When a (001)-oriented surface of aragonite-type SrCO3 (film thickness 8.5 Å) is calculated with PBE+D3, the ionization potential (IP) is 4.05 eV.

We ran DFT (PBEsol) on a (100)-oriented surface of PbFCl-type ZrOS (film thickness 10.7 Å) and found that its ionization potential (IP) is 5.87 eV.

We ran HSE06@PBE on a (11-20)-oriented surface of Cd1 Pb1 S1 Se1 (No. 160) (film thickness 6.1 Å) and found that its ionization potential (IP) is 5.62 eV.

We ran DFT (PBEsol) on a (001)-oriented surface of rock-salt PbTe (film thickness 16.1 Å) and found that its ionization potential (IP) is 4.58 eV. As measured, PbTe (Fm-3m) has an ionisation energy of 5 eV (photoemission threshold).